{"formula": "Sr3GeO5", "sg": "P4/ncc", "case": "electrons", "xc": "r2SCAN with spin–orbit coupling", "Seebeck coefficient at 600 K and a carrier concentration of 1e+18 cm⁻³ [μV K⁻¹]": -469, "Seebeck coefficient at 600 K and a carrier concentration of 1e+19 cm⁻³ [μV K⁻¹]": -274, "Seebeck coefficient at 600 K and a carrier concentration of 1e+20 cm⁻³ [μV K⁻¹]": -108}